Simulation summary

| Formula | Space group | Case | Method | Remark | N(E_F) [states/(eV atom)] |
|---|---|---|---|---|---|
| hexagonal Si2Ta | No. 180 | randomly placed interstitial O atoms, N_defects/N_sites = 12.2/100 | r2SCAN on PBEsol geometries | the interstitials may not be on their most stable site | 0.29 |